wurtzite AlN (space group P63mc), B on Al's site next to interstitial N, charge +2, spin 1/2, about Cs symmetry, nucleus: Al with 4 N at 1.85 to 1.90 Å, 2.6 Å from the atom with the most spin by hybrid DFT (HSE06) (remark: the isotropic part lacks core polarization) -> ²⁷Al principal hyperfine constant A<sub>ii</sub> (smallest in magnitude) -2.06 MHz, principal ²⁷Al hyperfine coupling of second-largest magnitude -3.89 MHz, largest-magnitude principal value of the ²⁷Al hyperfine tensor -3.91 MHz
alpha-Al2O3 (space group R-3c), Hf on Al's site next to interstitial H, charge -1, spin 1/2, about C1 symmetry, nucleus: Al with 6 O at 1.83 to 2.00 Å, 2.89 Å from the atom with the most spin by hybrid DFT (HSE06) (remark: the isotropic part lacks core polarization) -> ²⁷Al principal hyperfine constant A<sub>ii</sub> (smallest in magnitude) 16.7 MHz, principal ²⁷Al hyperfine coupling of second-largest magnitude 17.4 MHz, largest-magnitude principal value of the ²⁷Al hyperfine tensor 18.5 MHz